Calculations on In2Ga4TeS3Se2 (#8) with r2SCAN-L (remark: doubtful: it includes the strain energy of another functional's geometry) yield a mixing enthalpy with respect to Cm InGa2Te2Se and Cm InGa2S2Se of 13.34 meV per atom.